Simulation summary

Crystal, Method, O2 dissociation energy barrier ΔE‡ [eV], Adsorption energy of dissociatively adsorbed O2 [eV], Work function before O2 adsorption [eV]
"O2 on Os(0001) at -3% strain, with oxygen at 3/4 ML", r2SCAN (VASP), 1.2, -1.69, 6.10